Compound  Case  Theory  Remark  Result
hydroxylated wurtzite ZnO(0001) surface with 5.6 OH per nm² in bridge sites  Sn atom (in C3H9Sn; bonded to 3 C, and to O of the surface) of the adsorbed product of the step O-H* + SnMe4 → O-SnMe3* + CH4, at a coverage of 0.92/nm²  PBEsol ΔSCF on r²SCAN+rVV10 geometries  not checked against measurements; the slab has an unscreened polarization field; the product may have lower forms  core-level Sn 3d5/2 binding-energy shift (relative to Sn bonded to 4 C in gaseous SnMe4) -1.46 eV
SnO₂(110) (rutile, clean surface)  surface Sn atom (bonded to 5 O, and to F of the adsorbate; 1.4 Å below the adsorbate-free surface's top heavy atom) beside reacted MoF6 (split into F5Mo (on O and Sn) and F (on Sn)), at a coverage of 0.78/nm²  r²SCAN ΔSCF on r²SCAN+rVV10 geometries  its lab check passed, but had no case like this; other products may be lower  ΔBE(Sn 3d5/2) vs. the substrate peak 0.08 eV; initial-state component of the Sn 3d5/2 binding energy shift with respect to the substrate line -0.19 eV; Sn 3d5/2 core-level shift from the substrate line (final-state part only) 0.27 eV
OH-terminated m-ZrO₂(1̄11) (4.5 bridging OH nm⁻²)  Sn atom (bonded to 4 N, and to O of the surface) of intact adsorbed Sn(NMe2)4, at a coverage of 0.75/nm²  HSE06 ΔSCF on r²SCAN+rVV10 geometries  not checked against measurements; a bond of the surface opens  core-level Sn 3d5/2 binding-energy shift relative to Sn bonded to 4 N in gaseous Sn(NMe2)4 -0.46 eV